HSE06+D3(BJ) gives ordered Ta0.5Nb1.5Se in P4mm, No. 99 a frequency of the lowest Γ-point optical mode (negative values denote imaginary frequencies) of 53.39 cm⁻¹.
WC gives Cu1 In2 P1 Se2 in I-4m2, No. 119 (at a pressure of 2 GPa) a frequency of the lowest Γ-point optical mode (negative values denote imaginary frequencies) of 37.53 cm⁻¹.
LDA gives 2H-CuAlO2 (+1.6% isotropic strain within the (10-10) plane) a frequency of the lowest Γ-point optical mode (negative values denote imaginary frequencies) of 86.56 cm⁻¹.
PBEsol predicts that Al1 Mo1 Si1 in Fdd2, No. 43 has a frequency of the lowest Γ-point optical mode (negative values denote imaginary frequencies) of 150.2 cm⁻¹, a λep of 0.325 and an electron MFP at 300 K of 5.198 nm.
HSE06 predicts that Fe2 In1 Nb1 in Fm-3m, No. 225 (under biaxial strain of +2% in the (110) plane, other dimensions fixed) has a frequency of the lowest Γ-point optical mode (negative values denote imaginary frequencies) of 166.2 cm⁻¹.
r2SCAN predicts that CsInS2 in I-4m2 has a frequency of the lowest Γ-point optical mode (negative values denote imaginary frequencies) of 59.24 cm⁻¹.
r2SCAN gives K2BaSrI6 in R3 a frequency of the lowest Γ-point optical mode (negative values denote imaginary frequencies) of 28.00 cm⁻¹, an orientationally averaged electronic relative permittivity εr,∞ of 2.904, a zero-frequency electronic refractive index (directional average) of 1.704 and a Δn (ne − no) of 0.000.
PBEsol predicts that Si1 Zn2 in Fm-3m, No. 225 has a frequency of the lowest Γ-point optical mode (negative values denote imaginary frequencies) of 136.3 cm⁻¹.
PBEsol predicts that B2 Nb4 S1 Sn1 in P-6m2, No. 187 has a frequency of the lowest Γ-point optical mode (negative values denote imaginary frequencies) of 91.78 cm⁻¹.
PBEsol predicts that HfNbGe2 in R-3m has a frequency of the lowest Γ-point optical mode (negative values denote imaginary frequencies) of 126.6 cm⁻¹, a ρph(300 K) in the ab plane of 50.16 micro-ohm cm, a phonon-induced electrical resistivity in the c direction at 300 K of 68.86 micro-ohm cm, a λep of 0.712 and an electron MFP at 300 K of 2.921 nm.
r2SCAN gives B19 NbPt (+5.4% shear deformation between [010] and [001]) a frequency of the lowest Γ-point optical mode (negative values denote imaginary frequencies) of 81.26 cm⁻¹.
r2SCAN predicts that Cr2 V3 W7 in Immm, No. 71 (+2.4% isotropic strain within the (100) plane) has a frequency of the lowest Γ-point optical mode (negative values denote imaginary frequencies) of 113.0 cm⁻¹.
r2SCAN gives O2 Sc1 Y1 in R-3m, No. 166 (fixed LaYO2 cell) a frequency of the lowest Γ-point optical mode (negative values denote imaginary frequencies) of -204.9 cm⁻¹.
PET-OMat-S (machine-learned potential) predicts that ordered ScP0.25As0.75 in Cmmm, No. 65 (-3% uniaxial strain parallel to [010]) has a frequency of the lowest Γ-point optical mode (negative values denote imaginary frequencies) of 112.1 cm⁻¹.
SevenNet-0 (machine-learned potential) predicts that Al1 Ga3 P2 Sb2 in Cmm2, No. 35 (+1.5% uniaxial strain parallel to [001]) has a frequency of the lowest Γ-point optical mode (negative values denote imaginary frequencies) of 62.83 cm⁻¹.
r2SCAN predicts that Li2GeSSe2 in Cmc21 has a frequency of the lowest Γ-point optical mode (negative values denote imaginary frequencies) of 55.65 cm⁻¹.
PET-MAD-S 1.6 (machine-learned potential) predicts that Cd4 S5 Te2 Zn3 in R3m, No. 160 has a frequency of the lowest Γ-point optical mode (negative values denote imaginary frequencies) of 19.79 cm⁻¹.
PBEsol gives Be4 Cs1 P3 in P4/mmm, No. 123 (-1% uniaxial strain parallel to [100]) a frequency of the lowest Γ-point optical mode (negative values denote imaginary frequencies) of 74.37 cm⁻¹.
PBEsol predicts that Zr4AuCu in I422 has a frequency of the lowest Γ-point optical mode (negative values denote imaginary frequencies) of 84.95 cm⁻¹.
LDA gives O4 Sn1 Zr1 in Cmmm, No. 65 (at a pressure of 2 GPa) a frequency of the lowest Γ-point optical mode (negative values denote imaginary frequencies) of 87.63 cm⁻¹.
PET-MAD-S 1.6 (machine-learned potential) predicts that Ag1 Al1 S1 Te1 in I212121, No. 24 has a frequency of the lowest Γ-point optical mode (negative values denote imaginary frequencies) of 12.18 cm⁻¹.
HSE06 gives Nb2Hf2GeSi in P4mm (on the lattice of Nb2Ti2GeSi) a frequency of the lowest Γ-point optical mode (negative values denote imaginary frequencies) of 109.0 cm⁻¹.
HISS predicts that As2 Br1 I1 Sr4 in R-3m, No. 166 has a frequency of the lowest Γ-point optical mode (negative values denote imaginary frequencies) of 33.28 cm⁻¹.
PET-MAD-S 1.6 (machine-learned potential) gives Hg1 K2 Se4 Si1 in I-42m, No. 121 a frequency of the lowest Γ-point optical mode (negative values denote imaginary frequencies) of 32.00 cm⁻¹.
r2SCAN gives Ge1 Ni1 Ti1 in Pnma, No. 62 (uniaxial ε_[010] = +2%, ε⊥ = 0) a frequency of the lowest Γ-point optical mode (negative values denote imaginary frequencies) of 103.5 cm⁻¹.
PBEsol predicts that F6 Sr1 Zr1 in Cmme, No. 67 has a frequency of the lowest Γ-point optical mode (negative values denote imaginary frequencies) of 23.79 cm⁻¹, an orientationally averaged electronic relative permittivity εr,∞ of 2.541 and a zero-frequency electronic refractive index (directional average) of 1.594.
HSE06 predicts that MgInF6 in Fm-3m has a frequency of the lowest Γ-point optical mode (negative values denote imaginary frequencies) of 45.56 cm⁻¹.
PET-OMAD-S (machine-learned potential) predicts that Ga3 Ge1 Se2 in Immm, No. 71 has a frequency of the lowest Γ-point optical mode (negative values denote imaginary frequencies) of 23.93 cm⁻¹.
PBEsol predicts that B1 Ga1 P2 in P-4m2, No. 115 has a frequency of the lowest Γ-point optical mode (negative values denote imaginary frequencies) of 163.2 cm⁻¹.
MACE-MPA-0 (machine-learned potential) gives Bi2 Sc3 Se1 in Immm, No. 71 a frequency of the lowest Γ-point optical mode (negative values denote imaginary frequencies) of 47.92 cm⁻¹.
HSE06 gives O1 Sc1 Y3 in Pm-3m, No. 221 a frequency of the lowest Γ-point optical mode (negative values denote imaginary frequencies) of 142.5 cm⁻¹.
optB88-vdW predicts that Se2 Zr1 in R-3m, No. 166 has a frequency of the lowest Γ-point optical mode (negative values denote imaginary frequencies) of 93.25 cm⁻¹.